First-principles data

crystal	symmetry	system	theory	near-Fermi-level density of states (DOS, window half-width ≈ 0.2 eV) [states/eV per atom]	Fermi velocity averaged over the Fermi surface [10⁵ m/s]
orthorhombic NbTiC2	Pmm2	on the lattice of WNbC2	r2SCAN+rVV10	0.738	2.862